DFT results

Crystal	System	Functional	Remark	N 1s core ionization energy (relative to the vacuum level of the surface with no adsorbate, calibrated using one experimental peak) [eV]	N 1s binding energy shift relative to the substrate peak [eV]
bare AlN(10-10) surface	surface N atom (bonded to 4 Al; 0.1 Å below the adsorbate-free surface's top heavy atom) beside reacted F2 (split into 2 × F (on Al)), areal coverage of 1.08 per square nanometer	PBEsol ΔSCF on r2SCAN+rVV10 geometries	its lab check passed, but had no case like this; other products may be lower	401.28	-0.07